First-principles data

1. hydroxylated α-Al2O3(0001) termination with 15.3 μ-OH/nm², Hf atom (in a molecule with no bond to the surface; bonded to 4 O) of intact adsorbed Hf(OtBu)4, adsorption density 0.73 nm⁻²: r²SCAN on r²SCAN+rVV10 geometries Bader charge of Hf (ground state) 2.55 e, Bader charge of Hf (with the core hole, counting its charge) 2.69 e, adsorbate's gain of Bader electrons with the core hole (which overstates the charge transfer) 0.06
2. reaction WH2Cp2(g) → W(s) + 5/3 CHCCHCHCCH(g) + 8/3 H2(g): CCSD(T) with measured sublimation enthalpies reaction enthalpy at 298 K 6.36 eV
3. intermediate in the gas-phase exchange of ligands between ZrF4 and BCl3 to give ZrClF3 and BCl2F, total spin 0, having both the existing and the new bonds: ωB97M-V//ωB97X-D3(BJ) (remark: not checked against measurements) enthalpy at 298 K relative to the separated reactants -50.5 kJ/mol
4. CdF2(111), ligand transfer F* + TiCl4 → Cl* + TiFCl3, which hands Cl to a top Cd atom (originally bonded to 7 F), 1.50 nm² cell: rev-vdW-DF2//r²SCAN+rVV10 (remark: r2SCAN+rVV10 missed its lab check on barriers; a higher saddle may lie on the way; a more strongly bound state lies off this path) overall barrier (largest rise from any state to a later one, desorption included) 0.83 eV
5. NbB2 (P6/mmm), O trapped at a vacancy of Nb: PBEsol on rescaled r²SCAN geometries (remark: not checked against measurements; the real crystal is probably full of vacancies, unlike this ideal one) log10 of the vacancies per host atom needed to trap half of the O (100 °C) -21.3, log10 of the vacancies per host atom needed to trap half of the O (400 °C) -12.2, log10 of the vacancies per host atom needed to trap half of the O (800 °C) -8.0
6. LiNbO3-type LiTaO3, C interstitial defect: DD-RSH-CAM (remark: a lower state may be missing; a charge may not be stable; this method missed its lab check on levels) emission width at 300 K (hole capture at charge -1) 0.85 eV
7. reaction SiCH3* + H* → CH4* + Si* on Sc/Si-terminated ScSi(010) (axes c < a < b): RPBE//rev-vdW-DF2 (remark: only an estimate, as no saddle converged) activation barrier from the separately adsorbed reactants 1.08 eV
8. one-layer MoS2 bearing 11.5 added O atoms per nm², recoil ejection of SO2 from the surface, E_recoil = 2.747 eV applied to SO2 as a whole along the outward surface normal, 2 S-O surface bonds, S 3.55 Å below the topmost atom, 1.40 nm² cell, 0 K, single trajectory, desorbing fragment = kicked atoms and any ligands dragged along, minus those lost: r²SCAN molecular dynamics (remark: may be off, as the trajectory didn't conserve energy well) kinetic energy of the departing fragment along the normal (at 20.04 fs) 1.57 eV, kinetic energy of the departing fragment along the normal (at 50.04 fs) 0.51 eV, kinetic energy of the departing fragment along the normal (at 98.04 fs) 0.23 eV, kinetic energy of the departing fragment along the normal (at 161.04 fs) 0.22 eV, kinetic energy of the departing fragment along the normal (at 227.04 fs) 0.20 eV, kinetic energy of the departing fragment along the normal (at 302.03 fs) 0.15 eV
9. amorphous GeSe2, one Ne atom, at one cell's bottleneck, in a ring of 11 Ge and 11 Se atoms, centred 2.49 Å from the nearest atom of the undisturbed glass, closest contact Ne to Se 2.75 Å: r²SCAN+rVV10 (remark: a learned potential made the glass; the top is approximate, as no saddle converged) length of the hop over the barrier 8.0 Å, largest net move of an atom of the glass in the hop over the barrier 0.2 Å, barrier of that single hop from its shallower side (at coarser settings) 0.37 eV, barrier of that single hop from its deeper side (at coarser settings) 0.39 eV
10. clean wurtzite ZnO(10-10), ordered monolayer of the carboxylic acid C9H18O2 (R-COOH → RCOO* + H*, R = octyl, H* on a surface anion), coverage 3.98 molecules nm⁻², 2 per surface cell: rev-vdW-DF2 number of gauche bonds in the tails 0 per cell, mean number of bonds to the surface 1.5 per molecule, mean bond length from the molecule's O to the surface's Zn 1.98 Å
11. Ru (P63/mmc), randomly placed Sb atoms on Ru sites, concentration of 12.0 per 100 host sites: PBEsol shortest distance from Sb to the nearest Sb 2.83 Å, shortest distance from Sb to the nearest Ru 2.56 Å, shortest distance from Ru to the nearest Ru 2.50 Å
12. elementary step CH2CH* + * → CH2* + CH* on Al-terminated NiAl(100): rev-vdW-DF2 (remark: this method missed its lab check; only an estimate, as no saddle converged) activation barrier from the adsorbed reactant 1.46 eV
13. gaseous SbMe2(NiPr2), name: (diisopropylamido)dimethylantimony: ωB97M-V//ωB97X-D3(BJ) (remark: the ion is at best metastable) change in the cation's energy on relaxing from the neutral's geometry -0.37 eV
14. NiCl2/Si-terminated NiSi2(111) with an Ni precoverage of 15.6 nm⁻², 1.15 nm² of surface per periodic cell: r²SCAN+rVV10//rev-vdW-DF2 (remark: the same calculation in rev-vdW-DF2 missed its lab check on clean surfaces) adsorption energy (negative if bound) -3.50 eV
15. luzonite Ga0.75Al0.25As (P-43m), Ba replacing Al, atomically ordered alloy, each species in equilibrium with its pure elemental phase: r²SCAN with HSE06 band edges (remark: not converged with the cell's size; not checked against measurements) formation energy with Fermi level in mid gap 2.00 eV, most stable charge with Fermi level in mid gap -1 e
16. monoclinic ZrO2 (P21/c), Ga on Zr's site next to Ti on Zr's site, charge 0, spin 1/2, about C1 symmetry, nucleus: Zr with 7 O at 2.05 to 2.23 Å, 2.15 Å from the atom with the most spin: PBEsol on HSE06 geometries (remark: hardly checked against measurements for such a metal; a lower, rearranged state exists; the isotropic part lacks core polarization) axial ⁹¹Zr hyperfine coupling b (A∥ = a + 2b) -0.17 MHz
17. amorphous phase of In-Ga-Zn-O with 1:1:4 cation stoichiometry, O atom (neighbours Ga at 1.90 Å (which has 4 O), Ga at 1.91 Å (4 O), Zn at 1.95 Å (4 O), Zn at 2.27 Å (4 O); 1.59 Å from the defect) at an O vacancy (charge +2; the missing O was bonded to 1 In, 1 Ga and 2 Zn; nearest metals Zn at 2.1 Å, Zn at 2.3 Å, Ga at 2.3 Å, In at 2.6 Å and Ga at 2.9 Å): r²SCAN with half a core hole (remark: such values missed their lab check; a learned potential made the glass) shift of the onset of the O K-edge absorption (relative to the same atom without the defect) 0.44 eV, shift of the centroid of the O K-edge absorption (relative to the same atom without the defect) -0.32 eV
18. zinc blende Al0.67Sc0.33N with C on 2.08% of the anion sites and O on 2.08% of the anion sites, fully relaxed, single Al32Sc16CN46O SQS: LDA (remark: not checked against measurements) lattice constant a 4.498 Å
19. (110) ZnF2 surface, ligand transfer F* + SiBr4 → Br* + SiFBr3, which hands Br to a top Zn atom (originally bonded to 5 F), simulation cell with a 1.65 nm² cross-section parallel to the surface: r²SCAN+rVV10 (remark: not checked against measurements) adsorption energy before reaction (negative if bound) -0.94 eV, reaction energy (from the separated reactants to the separated products) -0.96 eV, reaction energy (from the separated reactants to the adsorbed products, before desorption) -1.39 eV, desorption energy of the gaseous product 0.42 eV
20. fluorinated m-HfO2(-111) slab with F coverage of 18.3 nm⁻², recoil ejection of HfF from the surface, 22.28 eV recoil along the outward surface normal applied to HfF as a unit, bridging ligands included, 3 Hf-O, 3 Hf-F and 1 F-Hf surface bonds, Hf 2.23 Å beneath the topmost atom, 1.31 nm² supercell, T = 0 K, single MD trajectory, fragment taken as the kicked atoms with any ligands carried along, less any that detached: r²SCAN molecular dynamics force pulling the departing fragment back (at 103.39 fs) 1.52 eV/Å, force pulling the departing fragment back (at 127.19 fs) 0.16 eV/Å, force pulling the departing fragment back (at 151.1 fs) 2.19 eV/Å, force pulling the departing fragment back (at 179.19 fs) -0.06 eV/Å, force pulling the departing fragment back (at 206.18 fs) -0.64 eV/Å, force pulling the departing fragment back (at 233.1 fs) 0.59 eV/Å
21. a-Y2O3/a-SiO2 interface with a nearby oxygen vacancy, a-Y2O3 side, 1.7 Å from interface 1, site with 4 Y nearest neighbors: HSE06 (remark: one site in one model; a metastable level; this method missed its lab check) transition level above valence band of amorphous Y2O3 (+1/0) 3.88 eV, transition level below conduction band of amorphous Y2O3 (+1/0) 1.27 eV, transition level above valence band of amorphous SiO2 (+1/0) 5.36 eV, transition level below conduction band of amorphous SiO2 (+1/0) 2.11 eV
22. gaseous CoCl2(thf), name: dichloro(tetrahydrofuran)cobalt: G0W0@ωB97X-D3(BJ)//ωB97X-D3(BJ) (remark: not checked against measurements) binding energy of occupied level 19 (counted from the highest, with levels of like energy grouped) 13.4 eV, binding energy of occupied level 20 (counted from the highest, with levels of like energy grouped) 13.4 eV, binding energy of occupied level 21 (counted from the highest, with levels of like energy grouped) 13.7 eV, binding energy of occupied level 22 (counted from the highest, with levels of like energy grouped) 14.1 eV, binding energy of occupied level 23 (counted from the highest, with levels of like energy grouped) 14.3 eV, binding energy of occupied level 24 (counted from the highest, with levels of like energy grouped) 14.4 eV
23. wz-Zn0.67Mg0.33O with Hf and compensating vacancies on 4.17% and 4.17% of the cation lattice sites, respectively, 0 GPa, one Zn28Mg16Hf2O48 quasirandom supercell, spatially uniform +P to −P switching through P6_3/mmc: PBEsol (remark: the same calculation in r2SCAN+rVV10 missed its lab check; real films switch at far lower fields) intrinsic coercive field from the path's steepest slope (forward) 5.9 MV/cm, intrinsic coercive field from the path's steepest slope (backward) 6.4 MV/cm
24. ordered Hf0.5Zr0.5O2 (Pc), N replacing O adjacent to N replacing O, polar orthorhombic phase, Hf and Zr in alternate (001) planes, charge +1, spin 1/2, on the O site with 1 Hf and 2 Zr at a mean 2.11 Å and the O site with 1 Hf and 2 Zr at a mean 2.11 Å, about C1 symmetry, nucleus: Zr with 6 O at 2.11 to 2.34 Å and 1 N at 2.19 Å, 3.03 Å from the atom with the most spin: r²SCAN on HSE06 geometries (remark: the isotropic part is numerically unsure by about 3 MHz; the isotropic part lacks core polarization; in a test radical the isotropic part was over 25% off the all-electron value) isotropic ⁹¹Zr hyperfine coupling a -53.2 MHz
25. α-GaN, W interstitial defect, charge +2, spin 1, about Cs symmetry, nucleus: Ga with 4 N at 1.92 to 1.97 Å, 3.29 Å from the atom with the most spin, mean of 2 alike: r²SCAN on HSE06 geometries net spin on the atom (in its Voronoi cell) 0.011 electrons
26. ZrCl4 on Cu(100)-c(2×2)-Cl (0.5 ML Cl in fourfold hollows), molecularly adsorbed at 0.99 per nm²: rev-vdW-DF2 (remark: not checked against measurements) adsorption energy (negative if bound) -0.39 eV
27. Fe (Im-3m), in shear on (110) along [001], other stresses relaxed: r2SCAN (remark: functionals differ widely for this metal; past the first instability in PBEsol) true shear stress (at 22.7% shear strain) 15.0 GPa, true shear stress (at 24.5% shear strain) 14.8 GPa, true shear stress (at 28% shear strain) 14.1 GPa
28. surface reaction (CH3)2NNH2_ads → CH3N(CH2)NH2_ads + H_ads on Mo(110) with 10.7 × 10¹⁴ cm⁻² of preadsorbed CO, 1.12 nm² of surface per periodic cell: rev-vdW-DF2 (remark: this method missed its lab check on clean surfaces' barriers; the barrier may be too high, as the path starts above the reactants' lowest state; further bonds break past the saddle) activation barrier from the adsorbed reactant 1.05 eV, energy of the transition state less that on the clean surface, both relative to the gas 1.28 eV
29. Y_i in a-SiBCN:H (8% H), net charge +1, mean of per-cell minimum-energy sites: r2SCAN (remark: the glass is a bond-switching model; the guest binds to a flaw of the glass in some cells) Bader charge of Y 2.11 e, net spin moment 0.0 μB
30. dangling bond on an As atom bonded to two Ga atoms and one In atom close to the In0.5Ga0.5As(110)/Al2O3 interface, 1.0 Å into the In0.5Ga0.5As from interface 1, the upper (110) face of In0.5Ga0.5As against Al2O3, total charge 0, reaction: among the atoms of As• + HCl, a step that breaks As-Ga, Al-O, Al-O, Al-O, Al-Cl and O-H and forms As-Cl, Ga-O, Al-O, Al-H, O-Al, Al-O and Al-H: r²SCAN+rVV10 (remark: one path at one site in one model; a more direct path may be much lower; may include a change elsewhere in the stack; the reactants have a lower arrangement; not checked against measurements) forward barrier 2.10 eV
31. layered hexagonal (held flat) GaN with Mg on 25% of the cation sites and Mo on 8.33% of the cation sites, stress-free, one quasi-random Ga32Mg12Mo4N48 cell: LDA (remark: not checked against measurements; an electronic state is unsure; a structure has almost no gap, so the k-mesh may be too coarse) energy relative to the wurtzite phase 238.1 meV per formula unit
32. (001) SnF4 surface, reaction Sn* + 4 F* + 2 H(Me2amd)(g) → Sn vacancy + SnF2(Me2amd)2(g) + 2 HF(g) (Me2amd = N,N'-dimethylacetamidinate) at a top Sn atom (originally bonded to 6 F), simulation cell with a 1.65 nm² cross-section parallel to the surface: RPBE//r²SCAN+rVV10 (remark: r2SCAN+rVV10 missed its lab check on which materials etch) overall reaction energy per atom removed 1.28 eV